Computed values

- clean β2(2×4) reconstruction of GaAs(001), neutral S atom on As's site, surface supercell of 2.55 nm²: RPBE//r²SCAN+rVV10 (remark: r2SCAN+rVV10 missed its lab check; includes a rearrangement of the surface; the reference has a trapped carrier, so it depends on that one's depth) segregation energy from the seventh atomic layer to the third atomic layer (a threefold site next to one anion) (negative if favourable) -0.62 eV